We ran LDA on BaLuCuAlO5 (P4mm, No. 99) (fixed BaLuCuFeO5 cell) and found that its density of states within about 0.2 eV of the Fermi level is 0.092 states/eV per atom.

We ran HSE06 on RbKHfCl6 (I-4, No. 82) and found that its calculated band gap is 5.66 eV.

We ran HSE06 on MgAg2SnTe4 (Fmm2, No. 42) and found that its energy relative to the I-4 order is 9.243 meV/atom.

We ran WC on double perovskite MgLa2GeO6 and found that its calculated smallest direct gap is 4.503 eV.